{"compound": "Sn4S5", "space_group": "I4/m", "system": "under biaxial strain of -1.2% in the (110) plane", "method": "r2SCAN", "average volume per atom [A^3/atom]": 24.2}
{"compound": "AlW", "space_group": "P4/nmm", "method": "HSE06", "remark": "without LO-TO splitting", "top zone-centre optical mode [cm-1]": 378}
{"compound": "ordered InAs0.5Sb0.5", "space_group": "R-3m", "method": "PBEsol", "density of electronic states g(E) within roughly 0.2 eV on either side of the Fermi level [states/eV per atom]": 0.514, "mean Fermi velocity ⟨vF⟩ [10⁵ m/s]": 8.272, "modulus of rigidity (Hill average) [GPa]": 23.73, "Hill-averaged Young's modulus [GPa]": 63.21, "elastic stiffness constant C11 [GPa]": 93.60, "elastic stiffness constant C12 [GPa]": 41.97}
{"compound": "SiO2", "space_group": "P6322", "system": "ε_[0001] = +1.6%, uniaxial", "method": "HSE06", "mean transverse normal strain [%]": -0.595}
{"compound": "Pd", "space_group": "R-3m", "method": "HSE06", "density of electronic states g(E) within roughly 0.2 eV on either side of the Fermi level [states/eV per atom]": 1.710, "mean Fermi velocity ⟨vF⟩ [10⁵ m/s]": 2.987}
{"compound": "CdBeSe2", "space_group": "P-4m2", "method": "WC", "average volume per atom [A^3/atom]": 22.0}
{"compound": "LiYSe2", "space_group": "I41/amd", "method": "PBEsol", "average volume per atom [A^3/atom]": 22.4}
{"compound": "SnPtCuSc", "space_group": "F-43m", "method": "r2SCAN+rVV10", "enthalpy of formation [eV/atom]": -0.74}